Calculated properties

[DFT-r2SCAN] sillimanite (Al2SiO5) in Pnma, Ni substituting for Al (6-fold site), 1 in 8: lattice constant a = 7.717 Å, lattice constant b = 5.800 Å, lattice constant c = 7.514 Å, mean distance from the doped site to its 6 nearest neighbours = 1.983 Å, change in volume per atom = 1.246 %
[DFT-r2SCAN] CuPN2 in I-42d, Pt substituting for P, 6.25% Pt: lattice constant a = 4.468 Å, lattice constant c = 7.816 Å, mean distance from the doped site to its 4 nearest neighbours = 2.002 Å, change in volume per atom = 1.954 %
[r2SCAN+rVV10] rhombohedral GeAs₂Te₄ in No. 166, Ru_{Ge} defect, 1/4 substitution: lattice constant a = 4.079 Å, lattice constant c = 39.91 Å, mean distance from the doped site to its 6 nearest neighbours = 2.680 Å, change in volume per atom = -1.357 %
[DFT-HSE06] chalcopyrite magnesium silicon arsenide in No. 122, Sb_{As} defect, 1/32 substitution: lattice constant a = 5.935 Å, lattice constant c = 10.72 Å, mean distance from the doped site to its 4 nearest neighbours = 2.648 Å, change in volume per atom = 0.770 %